| Compound | Symmetry | Case | Functional | Remark | CBM depth below vacuum [eV] | expt. |
|---|---|---|---|---|---|---|
| BaCdAsF | P4/nmm, No. 129 | (100) face, 13.1 Å thick | DFT (PBEsol) | - | 2.59 | - |
| NbSe2IBr | P-1 | sheet, 2 layers | DFT-LDA | - | 4.39 | - |
| MgZnS2 | P3m1, No. 156 | (11-20) face, 5.8 Å thick | mBEEF | - | 3.02 | - |
| KScSe2 | R-3m, No. 166 | (11-20) face, 5.9 Å thick | DFT-LDA | - | 3.40 | - |
| CuIrS2 | R-3m, No. 166 | (11-20) face, 7.1 Å thick | DFT (PBEsol) | - | 4.92 | - |
| ilmenite-type nickel titanate | - | (11-20) face, 5.0 Å thick | DFT (PBEsol) | not the ground state | 5.58 | - |
| potassium ditungstate (K2W2O7) | P2_1/c, No. 14 | (010) face, 13.7 Å thick | HSE06 hybrid DFT | - | 2.67 | - |
| RbSr2TaO5 | Immm, No. 71 | (100) face, 8.0 Å thick | MS-PBEl | - | 0.84 | - |
| CaHfV2O8 | I-4m2, No. 119 | (100) face, 10.5 Å thick | mBEEF | - | 4.98 | - |
| Li2BrI | I-42d, No. 122 | (110) face, 8.6 Å thick | HSEsol | - | 1.88 | - |
| RbCdGeAs2 | P-1 | (110) surface, 12.5 Å film | DFT (PBEsol) | - | 2.87 | - |
| RbHgBr3 | C2/m, No. 12 | (110) face, 8.3 Å thick | r2SCAN meta-GGA | - | 3.93 | - |
| sodium peroxide (NaO) | P6_3/mmc, No. 194 | (11-20) face, 5.5 Å thick | HSE06 hybrid DFT | - | 1.23 | - |
| LuBiO4 | P2/c, No. 13 | (001) face, 10.8 Å thick | DFT (PBEsol) | - | 6.35 | - |
| Bi2In3SbTe9 | - | sheet | TASK | doubtful | 4.71 | - |
| InSbSe | Cm, No. 8 | nanosheet, N = 2 layers | r²SCAN+rVV10 | doubtful | 3.74 | - |
| Te2As2Se | R-3m | sheet, 3 layers | PBEsol+D3(BJ) | - | 4.25 | - |
| AgPS | Pnma, No. 62 | (100) face, 17.7 Å thick | MS-B86bl | - | 4.14 | - |
| barium stannate (BaSnO3) | R-3, No. 148 | (11-20) face, 8.5 Å thick | DFT (PBEsol) | - | 3.21 | BaSnO3 (Pm-3m): electron affinity 3.91 eV |
| SbTeBr | P3m1, No. 156 | nanosheet, 1L | DFT-LDA | doubtful | 4.92 | - |
| LiTlCl4 | C2/m, No. 12 | nanosheet, 1L | rVV10 | - | 6.10 | - |
| SrMg2As2 | P-3m1 | (11-20) surface, 8.8 Å film | vdW-DF-cx | - | 2.67 | - |
| hexagonal potassium bismuthide | P6_3/mmc, No. 194 | (0001) face, 5.4 Å thick | r²SCAN+SOC | - | 1.82 | - |
| Ba2CaF6 | Immm, No. 71 | (010) face, 5.9 Å thick | r²SCAN+SOC | - | 1.90 | - |